First-principles data

CsTl2Br2Cl in I4/mmm, no. 139 by r2SCAN+rVV10 -> normalized first moment of the occupied Br 4p projected density of states about the VBM -1.64 eV, chlorine 3p occupation number per atom 5.7, normalized first moment of the occupied Cl 3p projected density of states about the VBM -1.77 eV
RbCdScCl6 in P-31c, no. 163 by r2SCAN+rVV10 -> normalized first moment of the occupied Cl 3p projected density of states about the VBM -1.22 eV
ZrSeSI2 in P-1, no. 2 by r2SCAN+rVV10 -> normalized first moment of the occupied I 5p projected density of states about the VBM -2.04 eV
Cs2HgPuBr6 in Pmmn by r2SCAN+U -> normalized first moment of the occupied Pu 5f projected density of states about the VBM -2.23 eV, bromine 4p occupation number per atom 5.4, normalized first moment of the occupied Br 4p projected density of states about the VBM -1.92 eV